First-principles data

Compound, experiment, Theory, Lattice constant a [Å]
NaCl-type barium monotelluride, a = 7 Å (cF8), rev-vdW-DF2, 6.998